First-principles data

Ti₄CN₂ [Cmcm] was studied in DFT-r2SCAN, where its volume equals 10.6 A^3/atom.